HSE06-D3(BJ)//r2SCAN+rVV10 predicts that the reaction O-SiHCl2* + H2O → O-SiHCl(OH)* + HCl (co-reactant's ligand exchange; following O-H* + SiHCl3 → O-SiHCl2* + HCl; the grafted Si is bonded to one O of the surface) on α-cristobalite SiO2(101) with 4.9 single Si-OH groups per nm² (slab model with a 1.63 nm² lateral cell) (remark: not checked against measurements) has a ΔE_ads before reaction (negative if bound) of -0.67 eV, a net reaction energy including product desorption, from separated reactants to separated products of -0.33 eV, a reaction energy from separated reactants to adsorbed products, before desorption of -0.70 eV and a product desorption energy of 0.37 eV.

RPBE//r2SCAN+rVV10 gives the etch step (*Si)3Si• + HF(g) → (*Si)3SiF + H(g) (the dangling bond taking F from HF) on Si(111) covered by 1 ML H (one per top Si atom) (periodic surface cell, 1.15 nm² in area) (remark: not checked against measurements) an adsorption energy of the reactant in the initial state, negative when bound of -0.03 eV and a reaction energy ΔE = E(separated products) − E(separated reactants) of 0.37 eV.

RPBE//r2SCAN+rVV10 gives the reaction SiH2Cl2(g) + H* → SiH2Cl* + HCl(g) (exchange with a surface group; the two bonds swap partners) at a surface C atom on hydrogen-covered (000-1) surface of 4H-SiC (simulation box cross-sectional area: 0.98 nm2) (remark: not checked against measurements) a pre-reaction adsorption energy (negative = energetically favorable) of 0.14 eV, a reaction energy after byproduct desorption, relative to the separated reactants of 1.02 eV, a reaction energy from isolated reactants to adsorbed products (before desorption) of 1.01 eV and a gaseous product desorption energy of 0.01 eV.

ωB97M-V//r2SCAN+rVV10 with a CCSD(T) cluster correction gives the reaction GaCl3(g) + H* → GaCl2* + HCl(g) (exchange with a surface group; the two bonds swap partners) at a surface Ge atom next to Ge on Si(001) surface with a 2×1 surface unit cell and H termination (slab model with a 2.36 nm² lateral cell) (remark: not checked against measurements) a ΔE_ads before reaction (negative if bound) of -0.68 eV, a net reaction energy including product desorption, from separated reactants to separated products of -0.02 eV, a reaction energy from separated reactants to adsorbed products, before desorption of -0.35 eV and a product desorption energy of 0.33 eV.